DFT results

compound; case; method; remark; result
reaction Zr(CH3CH(CH2)CH3)Br3* + H* → ZrBr3* + CH3CH(CH3)CH3* on Al-terminated D023-ZrAl3(110); -; harmonic transition-state theory on optB88-vdW//rev-vdW-DF2; the same calculation in rev-vdW-DF2 missed its lab check on barriers; "log10(kf/s⁻¹) at 200 °C, per site at unit coverages 5.2; log10(kf/s⁻¹) at 300 °C, per site at unit coverages 6.6; log10(kf/s⁻¹) at 400 °C, per site at unit coverages 7.6; base-10 logarithm of the per-site reverse rate constant in s⁻¹ at 300 °C and unit coverages 6.6"
acac* + CH₃OH* → Hacac* + CH₃O* on Ir(100); Hacac: acetylacetone (enol), acac: acetylacetonate; harmonic transition-state theory on optB88-vdW//rev-vdW-DF2; "the same calculation in rev-vdW-DF2 missed its lab check on barriers; close to its periodic image, so may depend on the cell's size"; "log10(kf/s⁻¹) at 200 °C, per site at unit coverages 7.8; log10(kf/s⁻¹) at 300 °C, per site at unit coverages 8.4; log10(kf/s⁻¹) at 400 °C, per site at unit coverages 8.9; base-10 logarithm of the per-site reverse rate constant in s⁻¹ at 300 °C and unit coverages 6.7"
dissociation of adsorbed CH₂NCH into adsorbed CH₂ and HCN on the Al-terminated Ni₂Al₃(10-11) surface; -; harmonic transition-state theory on rev-vdW-DF2; this method missed its lab check on barriers; "log10 k_fwd (s⁻¹) at 200 °C 3.3; log10 k_fwd (s⁻¹) at 300 °C 5.1; log10 k_fwd (s⁻¹) at 400 °C 6.3; base-10 logarithm of the per-site reverse rate constant in s⁻¹ at 300 °C and unit coverages -2.9"
CH₃CH(CH₃)OH* → CH₃CH(CH₂)OH* + H* on Ru(0001) with 2.9 trimethylenemethane units per nm² preadsorbed; 1.02 nm² cell, tmm: trimethylenemethane; harmonic transition-state theory on RPBE//rev-vdW-DF2; "may be too fast, as any rise to the separated fragments isn't counted; the reactant is unbound in this method, so this means little"; "log10 k_fwd (s⁻¹) at 200 °C -17.4; log10 k_fwd (s⁻¹) at 300 °C -12.6; log10 k_fwd (s⁻¹) at 400 °C -9.1"
reaction Rh(cod)(Cp)* → Rh(Cp)* + cod* on Rh(100); cod: 1,5-cyclooctadiene; harmonic transition-state theory on rev-vdW-DF2; "this method missed its lab check on barriers; a much lower path may exist; DFT didn't follow the whole path"; "log10 k_fwd (s⁻¹) at 200 °C -8.3; log10 k_fwd (s⁻¹) at 300 °C -4.4; log10 k_fwd (s⁻¹) at 400 °C -1.7; base-10 logarithm of the per-site reverse rate constant in s⁻¹ at 300 °C and unit coverages -20.1; log10 of the probability of reaction per surface impingement from the gas at 300 °C -4.6"
CH₂OH* dissociating to HCHO* + H* on Al/Cu-terminated η2-CuAl(001) (b < c < a); -; harmonic transition-state theory on optB88-vdW//rev-vdW-DF2; the same calculation in rev-vdW-DF2 missed its lab check on barriers; "log10 k_fwd (s⁻¹) at 200 °C 8.7; log10 k_fwd (s⁻¹) at 300 °C 9.4; log10 k_fwd (s⁻¹) at 400 °C 10.0; base-10 logarithm of the per-site reverse rate constant in s⁻¹ at 300 °C and unit coverages 3.2"
loss of one H atom from adsorbed CH₃CH(CH₃)NH to the surface, forming CH₃CH(CH₃)N* and H*, on Al-terminated NiAl(100); -; harmonic transition-state theory on r2SCAN+rVV10//rev-vdW-DF2; the same calculation in rev-vdW-DF2 missed its lab check on barriers; "log10 k_fwd (s⁻¹) at 200 °C 1.3; log10 k_fwd (s⁻¹) at 300 °C 3.4; log10 k_fwd (s⁻¹) at 400 °C 4.9; base-10 logarithm of the per-site reverse rate constant in s⁻¹ at 300 °C and unit coverages 4.7"
CHCC(ads) → CHC(ads) + C(ads) on mixed-terminated (Hf/N) HfN(100); -; harmonic transition-state theory on RPBE//rev-vdW-DF2; "the barrier may be too low, as DFT didn't follow the whole path; a much lower path may exist"; "log10 k_fwd (s⁻¹) at 200 °C -7.7; log10 k_fwd (s⁻¹) at 300 °C -4.1; log10 k_fwd (s⁻¹) at 400 °C -1.6; base-10 logarithm of the per-site reverse rate constant in s⁻¹ at 300 °C and unit coverages 5.3"
reaction H2* → 2 H* on Al-terminated γ-TiAl(110) precovered with 8.8 H per nm²; 1.37 nm² cell; harmonic transition-state theory on optB88-vdW//rev-vdW-DF2; the same calculation in rev-vdW-DF2 missed its lab check on clean surfaces' barriers; "log10 k_fwd (s⁻¹) at 200 °C 0.6; log10 k_fwd (s⁻¹) at 300 °C 2.2; log10 k_fwd (s⁻¹) at 400 °C 3.3; base-10 logarithm of the per-site reverse rate constant in s⁻¹ at 300 °C and unit coverages 2.5; base-10 logarithm of the reaction probability per incident gas molecule at 300 °C, if not blocked by the layer -8.8"
dissociation of adsorbed SiH₃SiH₂SiH₂ to adsorbed SiH₂SiH₂ and SiH₃ on Sc/Si-terminated ScSi(010) (c < a < b setting); -; harmonic transition-state theory on r2SCAN+rVV10//rev-vdW-DF2; "the same calculation in rev-vdW-DF2 missed its lab check on barriers; an adsorbate has partly split"; "log10 k_fwd (s⁻¹) at 200 °C 8.2; log10 k_fwd (s⁻¹) at 300 °C 8.9; log10 k_fwd (s⁻¹) at 400 °C 9.5"
dissociation of adsorbed N2H4 into 2 adsorbed NH2 on Mo(321) at a F precoverage of 10.8 nm⁻²; 1.11 nm² surface supercell; harmonic transition-state theory on RPBE//rev-vdW-DF2; the layer rearranges into a higher form than its reference, and a lower one may exist; "log10 k_fwd (s⁻¹) at 200 °C 6.2; log10 k_fwd (s⁻¹) at 300 °C 7.5; log10 k_fwd (s⁻¹) at 400 °C 8.4"
reaction Cu(dmap)* + H* → Cu* + Hdmap* on Al/Cu-terminated θ-CuAl2(101); Hdmap: 1-dimethylamino-2-propanol, dmap: 1-dimethylamino-2-propoxide; harmonic transition-state theory on RPBE//rev-vdW-DF2; "the surface itself rearranges; only an estimate, as no saddle converged"; "log10(kf/s⁻¹) at 200 °C, per site at unit coverages -1.9; log10(kf/s⁻¹) at 300 °C, per site at unit coverages 0.9; log10(kf/s⁻¹) at 400 °C, per site at unit coverages 2.8; base-10 logarithm of the per-site reverse rate constant in s⁻¹ at 300 °C and unit coverages 7.5"
reaction Ru(Me-amd)2(CO)2* → Ru(Me-amd)(CO)2* + Me-amd* on Al-terminated RuAl(100) precovered with 1.9 Me-amd per nm²; 1.61 nm² cell, Me-amd: N,N'-dimethylacetamidinate; harmonic transition-state theory on r2SCAN+rVV10//rev-vdW-DF2; "the same calculation in rev-vdW-DF2 missed its lab check on clean surfaces' barriers; DFT didn't follow the whole path; may be too fast, as any rise to the separated fragments isn't counted"; "log10 k_fwd (s⁻¹) at 200 °C 5.4; log10 k_fwd (s⁻¹) at 300 °C 6.7; log10 k_fwd (s⁻¹) at 400 °C 7.6"
the reaction Ti(CH3)Cl3* + AlH2* → Ti(CH3)Cl2* + AlH2Cl* on Al-terminated Al3Ti(110); -; harmonic transition-state theory on rev-vdW-DF2; this method missed its lab check on barriers; "log10(kf/s⁻¹) at 200 °C, per site at unit coverages 8.8; log10(kf/s⁻¹) at 300 °C, per site at unit coverages 9.5; log10(kf/s⁻¹) at 400 °C, per site at unit coverages 10.0; base-10 logarithm of the per-site reverse rate constant in s⁻¹ at 300 °C and unit coverages 10.0"
elementary step SiHCl₃* → SiCl₃* + H* on CoSi₂(111) (Si termination) with 1,4-diisopropyl-1,4-diazabutadiene pre-adsorbed at 0.7 per nm²; 1.49 nm² cell, iPr-dad: 1,4-diisopropyl-1,4-diazabutadiene; harmonic transition-state theory on rev-vdW-DF2; "this method missed its lab check on clean surfaces' barriers; DFT didn't follow the whole path; may be too fast, as any rise to the separated fragments isn't counted"; "log10 k_fwd (s⁻¹) at 200 °C 7.4; log10 k_fwd (s⁻¹) at 300 °C 8.2; log10 k_fwd (s⁻¹) at 400 °C 8.8; base-10 logarithm of the reaction probability per incident gas molecule at 300 °C, if not blocked by the layer -3.5"
bond scission Rh(CH₂CHCH₂)(CO)₂* → Rh(CH₂CHCH₂)(CO)* + CO* on Si-terminated MnP-structure RhSi(011) (b < a < c) bearing 12.6 Si per nm²; 1.58 nm² cell; harmonic transition-state theory on rev-vdW-DF2; "this method missed its lab check on clean surfaces' barriers; an adsorbed state may be short-lived; the barrier may be too high, as the path starts above the reactants' lowest state; the search may have missed a lower arrangement of the layer; may be too fast, as any rise to the separated fragments isn't counted"; "log10 k_fwd (s⁻¹) at 200 °C 2.4; log10 k_fwd (s⁻¹) at 300 °C 4.1; log10 k_fwd (s⁻¹) at 400 °C 5.3"
reaction Si₃H₈* → SiH₃SiH₂* + SiH₃* on Co/Si-terminated CoSi(100) precovered with 1.3 iPr-amd per nm²; 1.56 nm² cell, iPr-amd: N,N'-diisopropylacetamidinate; harmonic transition-state theory on RPBE//rev-vdW-DF2; "an adsorbate has partly split; an adsorbed state may be short-lived; it may split as it lands"; "log10 k_fwd (s⁻¹) at 200 °C 8.0; log10 k_fwd (s⁻¹) at 300 °C 8.9; log10 k_fwd (s⁻¹) at 400 °C 9.5"
reaction Mo(N(CH3)2)4* → Mo(N(CH3)2)3* + N(CH3)2* on Si-terminated tetragonal MoSi2(112) precovered with 4.8 I per nm²; 1.65 nm² cell; harmonic transition-state theory on RPBE//rev-vdW-DF2; "includes a transfer of charge that depends on the cell, and is probably overstated; the surface itself rearranges; the layer rearranges into a higher form than its reference, and a lower one may exist; only an estimate, as no saddle converged; may be too fast, as any rise to the separated fragments isn't counted"; "log10 k_fwd (s⁻¹) at 200 °C -23.7; log10 k_fwd (s⁻¹) at 300 °C -17.8; log10 k_fwd (s⁻¹) at 400 °C -13.6"
the reaction HCl* → Cl* + H* on Si-terminated PtSi(011) (axes b < a < c) precovered with 10.1 F per nm²; 1.58 nm² cell; harmonic transition-state theory on RPBE//rev-vdW-DF2; "the surface itself rearranges; the layer rearranges into a lower form than its reference; an adsorbed state may be short-lived; the layer has a lower arrangement that the search missed; the barrier may be far too high, as the path may not begin at the reactant's lowest pose; counts from the reactant's rearranged layer; the top may be too high, as its layer is in a higher form than the reactant's; may include a further rebuilding of the surface; the saddle is mainly another motion than the bond's breaking"; "log10 k_fwd (s⁻¹) at 200 °C 0.6; log10 k_fwd (s⁻¹) at 300 °C 2.4; log10 k_fwd (s⁻¹) at 400 °C 3.6"
Ta(CH₃O)₄(NH₃)* → Ta(CH₃O)₄(NH₂)* + H* on the N-terminated ε-TaN(10-11) surface; -; harmonic transition-state theory on RPBE//rev-vdW-DF2; -; "log10 k_fwd (s⁻¹) at 200 °C 4.0; log10 k_fwd (s⁻¹) at 300 °C 5.6; log10 k_fwd (s⁻¹) at 400 °C 6.8"
SiCl₃CH₂CHCH₂_ad → CH₂CHCH₂_ad + SiCl₃_ad on NiSi(010) (Ni/Si-term., b < a < c); -; harmonic transition-state theory on optB88-vdW//rev-vdW-DF2; "the same calculation in rev-vdW-DF2 missed its lab check on barriers; DFT didn't follow the whole path"; "log10 k_fwd (s⁻¹) at 200 °C 1.7; log10 k_fwd (s⁻¹) at 300 °C 3.5; log10 k_fwd (s⁻¹) at 400 °C 4.8; base-10 logarithm of the per-site reverse rate constant in s⁻¹ at 300 °C and unit coverages 1.7; log10 of the probability of reaction per surface impingement from the gas at 300 °C 0.0"
reaction Si2H6* → 2 SiH3* on Ru/Si-terminated CsCl-type RuSi(110) precovered with 3.1 PF3 per nm²; 0.97 nm² cell; harmonic transition-state theory on optB88-vdW//rev-vdW-DF2; "the same calculation in rev-vdW-DF2 missed its lab check on clean surfaces' barriers; an adsorbate has partly split; it may split as it lands; the barrier may be too low, as DFT didn't follow the whole path"; "log10 k_fwd (s⁻¹) at 200 °C 2.6; log10 k_fwd (s⁻¹) at 300 °C 4.4; log10 k_fwd (s⁻¹) at 400 °C 5.6"
reaction Mo(C6H6)2* → Mo(cyclo[CCHCHCHCHCH])(C6H6)* + H* on Si-terminated Mo5Si3(110); -; harmonic transition-state theory on rev-vdW-DF2; this method missed its lab check on barriers; "log10 k_fwd (s⁻¹) at 200 °C 6.5; log10 k_fwd (s⁻¹) at 300 °C 7.6; log10 k_fwd (s⁻¹) at 400 °C 8.3; base-10 logarithm of the per-site reverse rate constant in s⁻¹ at 300 °C and unit coverages -10.1; log10 of the probability of reaction per surface impingement from the gas at 300 °C -0.3"
surface step SiH₃CH₃* → CH₃* + SiH₃* on Si-terminated C54-TiSi₂(111) with a preadsorbed N(CH₃)₂ coverage of 3.7 nm⁻²; 1.36 nm² cell; harmonic transition-state theory on RPBE//rev-vdW-DF2; "the layer rearranges into a higher form than its reference, and a lower one may exist; the reactant is unbound in this method, so this means little"; "log10 k_fwd (s⁻¹) at 200 °C -14.4; log10 k_fwd (s⁻¹) at 300 °C -10.1; log10 k_fwd (s⁻¹) at 400 °C -7.1"